Calculated properties

compound, symmetry, functional, computed minimum direct band gap [eV]
PdK₂O₂, "Immm, orthorhombic", HSE06, 3.552
Al₈PAs₇, "R3m, rhombohedral", HSE06, 2.836
Au₃SiF₇, "Cm, monoclinic", N12-SX, 1.652
ScSnRbF₆, "P1, triclinic", RS-DDH, 7.938